Computed values

1. Au6 Ge3 Sr2 (P31m): PBEsol DOS near EF (about ±0.4 eV) 0.377 states/eV per atom
2. Mo1 Te8 Ti1 W2 (P1), neutral tungsten monovacancy, supercell of 24 atoms: r²SCAN+rVV10 DOS near EF (about ±0.4 eV) 0.637 states/eV per atom
3. Ag8 Cu4 La1 (C2/m): r²SCAN DOS near EF (about ±0.4 eV) 0.342 states/eV per atom
4. Bi1 Cu1 Ge1 Y2 (P63/mmc), neutral yttrium monovacancy, supercell of 30 atoms: TASK DOS near EF (about ±0.4 eV) 0.312 states/eV per atom
5. Al1 Cu1 Ir1 Pt1 (F-43m), neutral platinum monovacancy, supercell of 32 atoms: PBEsol DOS near EF (about ±0.4 eV) 0.473 states/eV per atom
6. Au2 Ca1 Mg2 (I4/mmm), lithium-on-magnesium substitution, site fraction 1/10: PBEsol DOS near EF (about ±0.4 eV) 0.431 states/eV per atom
7. Mo1 S4 V1, freestanding sheet: r²SCAN DOS near EF (about ±0.4 eV) 0.495 states/eV per atom
8. Ga4 Mn1 (R-3m), copper-on-gallium substitution, site fraction 1/24: r²SCAN DOS near EF (about ±0.4 eV) 0.246 states/eV per atom, net spin magnetization integrated over the cell 0.000 Bohr magnetons, largest local magnetic moment (spin contribution) 1.877 Bohr magnetons
9. Mg1 Pt6 Sn1 (P4/mmm), neutral platinum monovacancy (next to 4 Mg and 8 Pt), supercell of 32 atoms: r²SCAN+rVV10 DOS near EF (about ±0.4 eV) 0.600 states/eV per atom
10. Al5 Co1 Nb1 (P4/mmm), iridium-on-cobalt substitution, site fraction 1/4: r²SCAN+rVV10 DOS near EF (about ±0.4 eV) 0.439 states/eV per atom
11. B1 Ta1 (Cmcm): r²SCAN+D3(BJ) DOS near EF (about ±0.4 eV) 0.196 states/eV per atom
12. Al1 Nb1 Ru2 (Fm-3m), lithium-on-niobium substitution, 12.5% Li doping: r²SCAN+SOC DOS near EF (about ±0.4 eV) 0.412 states/eV per atom
13. Hf1 N7 Zr6 (I4/mmm), carbon-on-nitrogen substitution (site 1 of 4), 14.3% C doping: HSE06 DOS near EF (about ±0.4 eV) 0.256 states/eV per atom
14. Hf5 N6 Zr1 (Cm), neutral carbon interstitial, supercell of 36 atoms: r²SCAN DOS near EF (about ±0.4 eV) 0.231 states/eV per atom
15. CaLa2Bi9 (P4/mmm), neutral B interstitial, 24-atom cell: HSE06 DOS near EF (about ±0.4 eV) 0.415 states/eV per atom
16. Co2Al5 (P63/mmc): optB86b-vdW DOS near EF (about ±0.4 eV) 0.281 states/eV per atom